hydroxylated α-Al2O3(0001), with 15.3 bridging OH per nm², band of the O-H stretch of hydrogen-bonded OH bonded to two Al (2 modes per cell) at the reacting site before the step O-H* + (O)2HfCl2* → (O)3HfCl* + HCl (earlier: HfCl4 binds at O-H and loses Cl as HCl, then the grafted group loses Cl as HCl to another O-H), 1.4 nm² cell; rev-vdW-DF2 (remark: such values missed their lab check in r2SCAN+rVV10); intensity-weighted ⟨ν̃_harm⟩: 3456 cm-1
(10-10) face of α-quartz SiO2 carrying 7.6 vicinal silanol groups per nm², etch step (*O)2SiF2 + HF(g) + NH3(g) → (*O)SiF3 + *OH + NH3(g) (HF breaking the Si-O back bond, with NH3 as the proton's relay; once the site has reacted with 1 HF), 1.31 nm² cell; HSE06-D3(BJ)//r2SCAN+rVV10 (remark: not checked against measurements; a better way to the gas may need less); energy required to desorb the volatile reaction product: 0.56 eV
Co(acac)2 adsorbed on Si-terminated CoSi2(111) precovered with 5.4 Cl per nm², 1.49 nm² cell, acac: acetylacetonate; rev-vdW-DF2 (remark: this method missed its lab check on clean surfaces); adsorption energy (negative values indicate binding): -2.49 eV
CH2CHNH2* → CHCHNH2* + H* on the Al-terminated NiAl(100) surface; rev-vdW-DF2 (remark: not checked against measurements); reaction energy with each species adsorbed separately: -0.22 eV
β-Si3N4(0001) surface with 6.0 NH2/nm² and 6.0 NH/nm², reaction N-H* + BF3 → N-BF2* + HF (first ligand exchange), 1.50 nm² cell; r2SCAN+rVV10; ZPE correction to the activation energy relative to the adsorbed state: -0.13 eV; ΔE_ZPE of the TS, referenced to infinitely separated reactants: -0.04 eV; ΔE_ZPE for reactant adsorption before reaction: 0.09 eV; ΔZPE (separated reactants → separated products): -0.06 eV
clean monoclinic HfO2(001), ordered monolayer of the carboxylic acid C13H23F3O2 (R-COOH → RCOO* + H*, R = 12,12,12-trifluorododecyl, H* on a surface anion), 3.79 molecules per nm², 1 per cell; rev-vdW-DF2 (remark: this kind of calculation missed its lab check; includes a rearrangement of the surface); monolayer thickness d between the uppermost atoms of the uncoated substrate and of the molecules, neglecting H: 12.7 Å
Zn4SeS3 (space group P-43m), Rh on Zn's site, an ordered alloy; r2SCAN with HSE06 band edges; lowest stable charge state: -1 e
Ga-Zn-O in the amorphous phase (Ga:Zn at. ratio 1:1), O atom (bonded to 2 Ga and 1 Zn; 4.00 Å from the defect) at an O vacancy holding one H (charge +1; as H on metal; the missing O was bonded to 1 Ga and 3 Zn; nearest metals Zn at 2.0 Å, Zn at 2.0 Å, Ga at 2.1 Å, Zn at 2.1 Å and Ga at 3.2 Å); LAK on r2SCAN geometries (remark: such values missed their lab check; a learned potential made the glass); C_Q(¹⁷O): 5.70 MHz
amorphous phase of In-Ga-Zn-O with 2:3:1 cation stoichiometry, O atom (neighbours Ga at 1.83 Å (which has 4 O), Ga at 1.84 Å (4 O), Zn at 2.35 Å (5 O), In at 2.37 Å (6 O)), defect-free, quenched sample 1, 1 eV broadening, energy scale calibrated to ZnO's measured peak; r2SCAN with a full core hole (remark: such values missed their lab check; a learned potential made the glass); X-ray absorption onset E_onset at the O K edge (0.25 Mb criterion): 532.66 eV; centroid energy of the O K-edge absorption spectrum between 528 and 548 eV: 538.50 eV; position of the 1st of 3 absorption peaks at the O K edge: 534.8 eV; position of the 2nd of 3 oxygen K-edge absorption peaks: 538.0 eV; O K-edge absorption peak energy (3rd of 3 peaks): 540.4 eV
reaction Ru(CH2CHCHCH2)(PhEt)* → Ru(CH2CHCHCH)(PhEt)* + H* on Ru(0001) precovered with 7.5 H per nm², 1.59 nm² cell, PhEt: ethylbenzene; optB88-vdW//rev-vdW-DF2 (remark: the same calculation in rev-vdW-DF2 missed its lab check on clean surfaces' barriers; the barrier may be far too high, as the path may not begin at the reactant's lowest pose); transition-state destabilization relative to the clean surface, both energies referenced to the gas (positive = less stable): 0.57 eV
Si3H8 on Si-terminated C54 TiSi2(111) with 13.2 preadsorbed F atoms per nm², 1.36 nm² cell; rev-vdW-DF2 (remark: this method missed its lab check on clean surfaces; the surface itself rearranges; the layer rearranges into a lower form than its reference; it may split as it lands; the layer has a lower arrangement that the search missed; the search may have missed a lower arrangement of the layer; may include a further rebuilding of the surface; the layer is metastable); adsorption energy (negative values indicate binding): -0.41 eV
amorphous Ga-Zn oxide (Ga:Zn = 1:5), O atom (bonded to 1 Ga and 3 Zn; to 1 Ga and 2 Zn without the defect; 3.11 Å from the defect) at interstitial H (charge -1; as a hydroxyl; nearest metals Zn at 2.3 Å, Zn at 2.4 Å, Zn at 2.6 Å, Ga at 2.6 Å and Zn at 2.6 Å); r2SCAN meta-GGA (remark: not checked against measurements; a learned potential made the glass; metals trap two of the electrons, and in HSE06 such forms are almost never as stable as charge +1; includes a lasting rearrangement of the glass; without the cell's charged background, about 0.2 eV higher per unit of positive charge; with the core hole its sign may differ); initial-state O 1s core-level shift (CLS) from the mean O binding energy in the defect-free film: 0.28 eV; initial-state chemical shift of the O 1s XPS binding energy from the same atom's defect-free value: 0.46 eV
bare Mo(110), ordered monolayer of the carboxylic acid C12H25NO2 (R-COOH → RCOO* + ½ H2, R = 11-aminoundecyl), 4.09 molecules per nm², 2 per cell; r2SCAN+rVV10 on rev-vdW-DF2 geometries (remark: not checked against measurements; a carboxylate has bent over, and binds through its carbon too); grafting energy per molecule from the vapour onto the ungrafted surface (favourable when negative): -3.41 eV
O interstitial near the amorphous ZrO2/amorphous Al2O3 interface, 4.3 Å into the amorphous ZrO2 from interface 1, bonded to 1 O + 2 Zr at charge +2, bonded to 3 Zr at charge -2; HISS (remark: one site in one model; shallow levels aren't counted; includes a wider rearrangement of the stack; the defect moves or rebonds away from this site; its depth differs with its charge); preferred charge state for a Fermi level at the valence band top of amorphous ZrO2: 2 e; defect charge state with the Fermi level at the conduction band edge of amorphous ZrO2: -2 e
hydroxylated monoclinic ZrO2(-111), with 4.5 bridging OH per nm², Se atom (in HSe; bonded to H, and to Zr of the surface; accepting 2 H bonds from O) of reacted H2Se (split into HSe (on Zr) and H (on O)), coverage 0.75 per nm²; r2SCAN on r2SCAN+rVV10 geometries (remark: other products may be lower); Bader charge on Se in the ground state: -0.51 e; Bader charge on Se in the core-hole state, including the charge of the hole: -0.15 e; adsorbate's uptake of Bader electrons in response to core ionisation (overstates the charge transfer): 0.30
cubic In2O3, substitutional Ga on the In site complexed with substitutional Ga on the In site, charge +1, spin 1/2, on the In site with 6 O at a mean 2.18 Å and the In site with 6 O at a mean 2.19 Å, about C1 symmetry, nucleus: Ga with 5 O at 1.90 to 2.06 Å, part of the defect, 2.75 Å from the atom with the most spin; HSE06 hybrid DFT (remark: the isotropic part lacks core polarization); Fermi contact term for ⁶⁹Ga: -38.3 MHz; anisotropic part (A∥ − a_iso)/2 of the ⁶⁹Ga hyperfine interaction: -0.56 MHz
gaseous InCl2(PH3), name: dichloro(phosphine)indium; binary-encounter-Bethe (BEB) theory on Hartree-Fock orbitals with an ωB97M-V threshold (remark: this method missed its lab check); σ_max (total electron-impact ionization): 14.8 Å²
(111) surface of platinum with 25% of its fcc hollows occupied by oxygen in a 2×2 superstructure, C atom (in C9H9O3Ru; bonded to O and Ru, and to Pt of the surface; C-O 1.17 Å, C-Ru 2.00 Å, C-surface Pt 2.04 Å) of the adsorbed product of the step Ru(dmbd)(CO)3 → C9H9O3Ru* + H* (Ru(dmbd)(CO)3 dissociates at a C-H bond of one of the diene's methyls; dmbd = 2,3-dimethylbutadiene), coverage 0.94 per nm²; r2SCAN ΔSCF on r2SCAN+rVV10 geometries (remark: its lab check passed, but had no case like this; the program warned about the relaxation's electronic state; the product may have lower forms); BE(C 1s) relative to the Fermi edge with single-line experimental calibration: 286.13 eV
cubic Y2O3, substitutional F on the O site complexed with substitutional Ge on the Y site, charge +2, on the Y site with 6 O at 2.25 to 2.33 Å, atom: F with 3 Y at 2.26 to 2.32 Å, 4 O at 2.77 to 2.91 Å and 1 Ge at 2.89 Å, part of the defect; r2SCAN meta-GGA; ground-state Bader charge of F: -0.85 e
step Al(CH3)2* + CuCl* → Al(CH3)2Cl* + Cu* on θ-CuAl2(101) terminated by Al/Cu; rev-vdW-DF2 (remark: this method missed its lab check; the saddle is only one stage's, and another may be higher; DFT didn't follow the whole path; the top lies below the separated reactants or products); barrier height from the separately adsorbed reactants: -0.06 eV
gaseous SiHBr3, name: tribromosilane; G0W0@ωB97X-D3(BJ)//ωB97X-D3(BJ); electron binding energy of occupied level 1, numbered downward from the highest with degenerate levels taken together: 10.9 eV; electron binding energy of occupied level 2, numbered downward from the highest with degenerate levels taken together: 11.3 eV; electron binding energy of occupied level 3, numbered downward from the highest with degenerate levels taken together: 11.8 eV; electron binding energy of occupied level 4, numbered downward from the highest with degenerate levels taken together: 13.7 eV; electron binding energy of occupied level 5, numbered downward from the highest with degenerate levels taken together: 14.2 eV; electron binding energy of occupied level 6, numbered downward from the highest with degenerate levels taken together: 17.9 eV
aqueous-phase hydrolysis of the W-O linkage by H3O⁺ in the WO2(OH)-OWO2OH cluster representing WO3, 3 further explicit waters, etchant at 1 mol/L, hydrolysis; ωB97M-V/SMD//B3LYP-D4 (remark: this method missed its lab check; the metal has fewer neighbors than in many solids, so may react far more easily than its film; the metal may hold too few waters; ωB97M-V's barriers on metals are below measured ones; forms with a further bridge, which can be much lower, were left out); ΔG‡ component at 25 °C from the electronic energy in vacuum: 17.8 kJ/mol; continuum solvation correction ΔΔG_solv to the free-energy barrier at 25 °C: 30.1 kJ/mol; zero-point vibrational energy (ZPVE) contribution to the Gibbs energy of activation at 25 °C: -4.1 kJ/mol; thermal enthalpy component of the free energy barrier at 25 °C: -1.3 kJ/mol; −TΔS‡ at 25 °C: 0.6 kJ/mol
zinc-blende Si0.5Ge0.5, substitutional Ga on the Si site complexed with substitutional P on the Ge site, an ordered alloy, charge 0, atom: P with 3 Si at 2.33 Å and 1 Ga at 2.44 Å, part of the defect; PBEsol ΔSCF on r2SCAN geometries (remark: such values missed their lab check, which had only other elements; one k-point can split like atoms by about 0.3 eV); P 2p BE shift referenced to the phosphorus-on-germanium defect with charge +1: -0.61 eV
bare Cu(111) slab, one impact of a neutral 50 eV Ar atom, incident at 75° from the normal, on a line that passes 1.76 Å from Cu at the top and 1.16 Å from Cu at the top, slab at 0 K; r2SCAN molecular dynamics (remark: one trajectory, not a mean); final kinetic energy of the scattered Ar atom: 48.18 eV; percentage of initial kinetic energy retained by the reflected argon: 96.4 %; outgoing angle of the reflected argon atom with respect to the surface normal: 76 degrees; change in flight direction of the Ar projectile on reflection: 29 degrees
SiMe2(NMe2)2 adsorbed on bare hexagonal La2O3(0001), coverage 0.83 per nm², intact; r2SCAN+rVV10; slab deformation energy: 0.95 eV; distortion energy of the adsorbate, E_dist,ads: 4.00 eV; interaction energy of the deformed adsorbate and surface: -6.09 eV; dispersion component of the adsorption energy from the nonlocal correlation functional: -0.78 eV
near-interfacial V_Si center in a HfSiO4-on-Si(001) stack, 8.6 Å into the Si from interface 1, the upper (001) face of Si against HfSiO4, at a site bonded to 4 Si, Fermi level at the VBM of Si, against Si; HSE06 hybrid DFT (remark: one site in one model; a nearby site is lower; a lower state of another sort isn't counted; not checked against measurements); defect formation energy in charge state +2: 4.21 eV
Si, As substitutional complexed with a Se substitutional, charge 0, spin 1/2, about C3v symmetry, nucleus: As with 3 Si at 2.38 Å, part of the defect, 4.05 Å from the atom with the most spin; HSE06 hybrid DFT (remark: probably depends on the cell's size); ⁷⁵As nuclear quadrupole coupling constant: -99.8 MHz; nuclear quadrupole coupling asymmetry η: 0.00; Voronoi atomic spin population ρ: 0.007 electrons; local s-channel spin population (PAW-sphere projection): 0.003 electrons; p-orbital spin population in the atom's PAW sphere: -0.001 electrons
Si dangling bond (backed by three O) with added OH near the interface of SiO2 on Si(001) (model 2), 2.6 Å into the amorphous SiO2 from interface 1; HSE06 hybrid DFT (remark: one site in one model; its depth differs with its charge; the site was built around H, so may be tight; a lower structure may be missing; not checked against measurements); Eb(OH) relative to the isolated OH radical, Eb > 0 if bound, EF = EV of Si: 5.89 eV
gaseous ScH(NMe2)2, name: bis(dimethylamido)hydridoscandium; G0W0@ωB97X-D3(BJ)//ωB97X-D3(BJ) (remark: not checked against measurements); electron binding energy of occupied level 7, numbered downward from the highest with degenerate levels taken together: 13.8 eV; electron binding energy of occupied level 8, numbered downward from the highest with degenerate levels taken together: 15.0 eV; electron binding energy of occupied level 9, numbered downward from the highest with degenerate levels taken together: 15.3 eV; electron binding energy of occupied level 10, numbered downward from the highest with degenerate levels taken together: 15.3 eV; electron binding energy of occupied level 11, numbered downward from the highest with degenerate levels taken together: 15.8 eV; electron binding energy of occupied level 12, numbered downward from the highest with degenerate levels taken together: 19.7 eV
otherwise clean germanium (001)-(2×1) surface, reaction AsH2* → AsH* + H* (decomposition of an adsorbed fragment; the group's H moves to a surface Ge atom that is bonded to its site, and its As atom bonds to a surface Ge atom that is bonded to its site) at neighbouring atoms of two dimers in one row (Ge-AsH2 and Ge-H), 2.56 nm² cell; r2SCAN+rVV10; ZPE correction to the barrier: -0.06 eV; ZPE contribution to the reaction energy ΔE: 0.00 eV
O interstitial near the amorphous HfO2/amorphous InGaZnO4 interface, 5.9 Å into the amorphous InGaZnO4 from interface 2, bonded to 1 In + 1 O + 1 Zn at charge 0, bonded to 1 Ga + 1 In + 1 Zn at charge -2; HSE06 hybrid DFT (remark: one site in one model; its depth differs with its charge); total spin magnetisation in charge state -1: 1 Bohr magnetons; shortest bond distance from the O atom, to a neighbouring Ga, charge state -1: 1.994 Å; intrinsic atomic orbital (IAO) partial charge of O in charge state -1: -0.68 e; max. Hirshfeld spin per atom (O, q = -1): 0.53 Bohr magnetons
Al (space group Fm-3m), interstitial Ar, most stable site, Ar takes a site of Al and pushes that atom out, Ar next to 15 Al, host Al displaced off the lattice sites; r2SCAN meta-GGA; lowest of the three local vibrational mode energies of Ar (host atoms fixed): 21 meV; second-lowest of the three local vibrational mode energies of Ar (host atoms fixed): 24 meV; highest vibrational mode energy ħω of Ar (host atoms fixed): 25 meV